Simulation summary

Within HSE06 on r²SCAN geometries, InGaZnO4 (R3m) with Si on 11.1% of the Zn sites (1.4×10²¹ cm⁻³) (crystal with Ga and Zn in separate layers, periodic array of neutral dopants, at the undoped r2SCAN lattice, no spin-orbit coupling) (remark: not checked against measurements) is found to have an electron Fermi energy (EF − Ec) from the unperturbed host band structure at the same carrier concentration of 1.896 eV and a rigid-band density of states at the Fermi level of the undoped host at the same electron concentration of 3e+21 per eV per cm³. F-43m SiGe containing 7.3×10²⁰ cm⁻³ of Sb_Ge defects (3.12% of Ge sites) (ordered alloy phase, periodic dopants in the neutral charge state, undoped r2SCAN lattice vectors, spin-orbit effects omitted) was studied in HSE06 on r²SCAN geometries (remark: not checked against measurements), where its electron Fermi energy (EF − Ec) from the unperturbed host band structure at the same carrier concentration equals 0.242 eV and its rigid-band density of states at the Fermi level of the undoped host at the same electron concentration equals 4.8e+21 per eV per cm³. InGaZnO₄:Ti (R3m, 25% substitution on the Ga site, [Ti] = 3.1×10²¹ cm⁻³) (Ga/Zn layer-ordered crystal, periodic neutral dopants, pristine r2SCAN cell, no SOC) was studied in DFT (r2SCAN) (remark: not checked against measurements; dopant states pin the Fermi level, so the carrier count is an estimate), where its electron Fermi energy (EF − Ec) from the unperturbed host band structure at the same carrier concentration equals 1.442 eV and its rigid-band density of states at the Fermi level of the undoped host at the same electron concentration equals 2.3e+21 per eV per cm³. C2/m β-Ga₂O₃ with 2.78% Cl-for-O substitution (1.6×10²¹ dopants per cm³) (neutral dopant in a periodic supercell, site coordinated by 3 Ga (1 tetrahedral), undoped r2SCAN lattice parameters, Cs site symmetry, without SOC) was studied in DFT (r2SCAN) (remark: not checked against measurements), where its εF − εc for the undoped host with a jellium background at matched electron concentration equals 1.364 eV. Within TASK on r²SCAN geometries, InGaZnO₄:Ce (R3m, 25% substitution on the In site, [Ce] = 3.1×10²¹ cm⁻³) (Ga/Zn layer-ordered crystal, periodic neutral dopants, pristine r2SCAN cell, no SOC) (remark: not checked against measurements; dopant states pin the Fermi level, so the carrier count is an estimate) is found to have an EF − EC of 0.614 eV. Within DFT (r2SCAN), P63mc ZnO containing 2.6×10²¹ cm⁻³ of F_O substitutional defects (6.25% of O sites) (periodically repeated neutral dopants, lattice constants fixed at the undoped r2SCAN values, no SOC) (remark: not checked against measurements) is found to have an EF − EC of 1.729 eV. Within TASK on r²SCAN geometries, F-43m SiGe containing 2.2×10²⁰ cm⁻³ of Sb_Ge defects (0.926% of Ge sites) (ordered alloy phase, periodic dopants in the neutral charge state, undoped r2SCAN lattice vectors, spin-orbit effects omitted) (remark: not checked against measurements) is found to have an EF − EC of 0.103 eV. F-43m InAs containing 6.6×10²⁰ cm⁻³ of Se_As defects (3.7% of As sites) (periodically arranged neutral impurities, cell dimensions from r2SCAN+rVV10 for the undoped crystal, no spin-orbit interaction) was studied in LAK on r²SCAN geometries (remark: not checked against measurements; the sampled k-points may miss some valleys), where its εF − εc for the undoped host with a jellium background at matched electron concentration equals 1.213 eV. Within TASK on r²SCAN geometries, InGaZnO4 (R3m) with Nb on 11.1% of the Zn sites (1.4×10²¹ cm⁻³) (crystal with Ga and Zn in separate layers, periodic array of neutral dopants, at the undoped r2SCAN lattice, no spin-orbit coupling) (remark: not checked against measurements; the Fermi level is uncertain) is found to have an EF − EC of 1.240 eV. C2/m β-Ga₂O₃ with 4.17% Ti-for-Ga substitution (1.6×10²¹ dopants per cm³) (ordered neutral dopants, site CN = 6 (O neighbors), undoped-host lattice (r2SCAN), site sym. m, w/o SOC) was studied in LAK on r²SCAN geometries (remark: not checked against measurements; the band is ill-defined, so it's taken as rigid; dopant states pin the Fermi level, so the carrier count is an estimate), where its EF − EC equals 0.131 eV. Within DFT (r2SCAN), F-43m GaAs containing 6.9×10²⁰ cm⁻³ of S_As defects (3.12% of As sites) (periodically repeated neutral dopants, lattice constants fixed at the undoped r2SCAN values, no SOC) (remark: not checked against measurements) is found to have an electron Fermi energy (EF − Ec) from the unperturbed host band structure at the same carrier concentration of 0.747 eV and a rigid-band density of states at the Fermi level of the undoped host at the same electron concentration of 3.3e+21 per eV per cm³. Within DFT (r2SCAN), P63mc GaN containing 2.7×10²¹ cm⁻³ of O_N substitutional defects (6.25% of N sites) (periodically repeated neutral dopants, lattice constants fixed at the undoped r2SCAN values, no SOC) (remark: not checked against measurements) is found to have an εF − εc for the undoped host with a jellium background at matched electron concentration of 1.897 eV. Within DFT (r2SCAN), P6_3mc GaN with a substitutional O_N concentration of 6.1×10²⁰ cm⁻³ (1.39% of N sites) (periodically repeated neutral dopants, lattice constants fixed at the undoped r2SCAN values, no SOC) (remark: not checked against measurements) is found to have an EF − EC of 0.947 eV. Within LAK on r²SCAN geometries, P-4m2 Si₃Ge with 0.694% of the Si atoms replaced by P (2.5×10²⁰ cm⁻³) (ordered alloy, periodic array of neutral dopants, site beside 4 Si, at the undoped r2SCAN lattice, site symmetry -42m, no spin-orbit coupling) (remark: not checked against measurements; another form is close in energy, and other methods may prefer it; the sampled k-points may miss some valleys) is found to have an EF − EC of 0.225 eV. In₂O₃:Ge (Ia-3, 6.25% of In sites, [Ge] = 1.9×10²¹ cm⁻³) (neutral dopants periodically arranged on sites of symmetry -3 with 6-fold oxygen coordination, undoped lattice constants from r2SCAN, SOC omitted) was studied in DFT (r2SCAN) (remark: not checked against measurements; another form is close in energy, and other methods may prefer it), where its EF − EC equals 1.714 eV. hexagonal ZnO (P63mc) with B substituting for 2.78% of the Zn atoms (1.2×10²¹ cm⁻³) (periodically doped with neutral impurities, r2SCAN cell parameters from before doping, excluding SOC) was studied in HSE06 on r²SCAN geometries (remark: not checked against measurements), where its EF − EC equals 1.185 eV. P63mc ZnO containing 2.6×10²¹ cm⁻³ of Ti_Zn substitutional defects (6.25% of Zn sites) (periodically repeated neutral dopants, lattice constants fixed at the undoped r2SCAN values, no SOC) was studied in TASK on r²SCAN geometries (remark: not checked against measurements; the band is ill-defined, so it's taken as rigid; dopant states pin the Fermi level, so the carrier count is an estimate), where its EF − EC equals 1.523 eV. P6_3mc ZnO with a substitutional In_Zn concentration of 5.9×10²⁰ cm⁻³ (1.39% of Zn sites) (periodically repeated neutral dopants, lattice constants fixed at the undoped r2SCAN values, no SOC) was studied in DFT (r2SCAN) (remark: not checked against measurements), where its EF − EC equals 0.855 eV. C2/m β-Ga₂O₃ with 5.56% F-for-O substitution (3.2×10²¹ dopants per cm³) (neutral dopant in a periodic supercell, site coordinated by 3 Ga (1 tetrahedral), undoped r2SCAN lattice parameters, Cs site symmetry, without SOC) was studied in TASK on r²SCAN geometries (remark: not checked against measurements; another form is close in energy, and other methods may prefer it), where its EF − EC equals 1.761 eV. C2/m β-Ga₂O₃ with 4.17% Hf-for-Ga substitution (1.6×10²¹ dopants per cm³) (ordered neutral dopants, site CN = 6 (O neighbors), undoped-host lattice (r2SCAN), site sym. m, w/o SOC) was studied in LAK on r²SCAN geometries (remark: not checked against measurements), where its εF − εc for the undoped host with a jellium background at matched electron concentration equals 1.343 eV. Sb-doped Si₃Ge (P-4m2, 2.08% of Si sites substituted, 7.5×10²⁰ cm⁻³) (ordered alloy, periodic array of neutral dopants, site beside 2 Si and 2 Ge, at the undoped r2SCAN lattice, site symmetry mm2, no spin-orbit coupling) was studied in LAK on r²SCAN geometries (remark: not checked against measurements; another form is close in energy, and other methods may prefer it; the sampled k-points may miss some valleys), where its εF − εc for the undoped host with a jellium background at matched electron concentration equals 0.359 eV. Within TASK on r²SCAN geometries, P63mc ZnO containing 2.6×10²¹ cm⁻³ of Nb_Zn substitutional defects (6.25% of Zn sites) (periodically repeated neutral dopants, lattice constants fixed at the undoped r2SCAN values, no SOC) (remark: not checked against measurements) is found to have an εF − εc for the undoped host with a jellium background at matched electron concentration of 1.741 eV. Within LAK on r²SCAN geometries, ZnO (P63mc) with Nb on 2.78% of the Zn sites (1.2×10²¹ cm⁻³) (periodic array of neutral dopants, at the undoped r2SCAN lattice, site symmetry m, no spin-orbit coupling) (remark: not checked against measurements; another form is close in energy, and other methods may prefer it) is found to have an εF − εc for the undoped host with a jellium background at matched electron concentration of 1.185 eV. Within HSE06 on r²SCAN geometries, P6_3mc GaN with a substitutional S_N concentration of 9.2×10²⁰ cm⁻³ (2.08% of N sites) (periodically repeated neutral dopants, lattice constants fixed at the undoped r2SCAN values, no SOC) (remark: not checked against measurements) is found to have an EF − EC of 1.169 eV. F-43m GaAs containing 8.1×10²⁰ cm⁻³ of Se_As defects (3.7% of As sites) (periodically repeated neutral dopants, lattice constants fixed at the undoped r2SCAN values, no SOC) was studied in TASK on r²SCAN geometries (remark: not checked against measurements), where its electron Fermi energy (EF − Ec) from the unperturbed host band structure at the same carrier concentration equals 0.693 eV and its rigid-band density of states at the Fermi level of the undoped host at the same electron concentration equals 3.7e+21 per eV per cm³. Within DFT (r2SCAN), P63mc ZnO containing 2.6×10²¹ cm⁻³ of Y_Zn substitutional defects (6.25% of Zn sites) (periodically repeated neutral dopants, lattice constants fixed at the undoped r2SCAN values, no SOC) (remark: not checked against measurements) is found to have an electron Fermi energy (EF − Ec) from the unperturbed host band structure at the same carrier concentration of 1.769 eV and a rigid-band density of states at the Fermi level of the undoped host at the same electron concentration of 3.3e+21 per eV per cm³. β-Ga2O3 (C2/m) with Cl on 5.56% of the O sites (3.2×10²¹ cm⁻³) (periodic array of neutral dopants, site beside 3 Ga (1 of them tetrahedral), at the undoped r2SCAN lattice, no spin-orbit coupling) was studied in LAK on r²SCAN geometries (remark: not checked against measurements), where its electron Fermi energy (EF − Ec) from the unperturbed host band structure at the same carrier concentration equals 1.880 eV and its rigid-band density of states at the Fermi level of the undoped host at the same electron concentration equals 3.6e+21 per eV per cm³. Within TASK on r²SCAN geometries, Sb-doped SnO₂ (P42/mnm, 4.17% of Sn sites substituted, 1.1×10²¹ cm⁻³) (periodically repeated neutral dopants, lattice constants fixed at the undoped r2SCAN values, no SOC) (remark: not checked against measurements) is found to have an εF − εc for the undoped host with a jellium background at matched electron concentration of 1.215 eV. In2O3 (Ia-3) with Mo on 6.25% of the In sites (1.9×10²¹ cm⁻³) (periodic array of neutral dopants, site beside 6 O, at the undoped r2SCAN lattice, site symmetry -3, no spin-orbit coupling) was studied in LAK on r²SCAN geometries (remark: not checked against measurements; another form is close in energy, and other methods may prefer it; dopant states pin the Fermi level, so the carrier count is an estimate), where its electron Fermi energy (EF − Ec) from the unperturbed host band structure at the same carrier concentration equals 0.359 eV and its rigid-band density of states at the Fermi level of the undoped host at the same electron concentration equals 5.3e+20 per eV per cm³. ZnO (P63mc) with I on 2.78% of the O sites (1.2×10²¹ cm⁻³) (periodic array of neutral dopants, at the undoped r2SCAN lattice, no spin-orbit coupling) was studied in HSE06 on r²SCAN geometries (remark: not checked against measurements), where its EF − EC equals 1.204 eV. SnO2 (P42/mnm) with As on 6.25% of the Sn sites (1.7×10²¹ cm⁻³) (periodic array of neutral dopants, at the undoped r2SCAN lattice, no spin-orbit coupling) was studied in LAK on r²SCAN geometries (remark: not checked against measurements; the Fermi level is uncertain), where its EF − EC equals 1.330 eV. Within HSE06 on r²SCAN geometries, H-doped SnO₂ (P42/mnm, 2.08% of O sites substituted, 1.1×10²¹ cm⁻³) (periodically repeated neutral dopants, lattice constants fixed at the undoped r2SCAN values, no SOC) (remark: not checked against measurements; the Fermi level is uncertain) is found to have an EF − EC of 0.985 eV.